First-principles data

LuNi2Sb2Y (space group P-4m2, tetragonal) was studied in SCAN+rVV10 (remark: doubtful: it includes the strain energy of another functional's geometry), where its energy of mixing ΔE_mix (reference states: YNiSb and LuNiSb, both in space group F-43m) equals 4.513 meV atom⁻¹.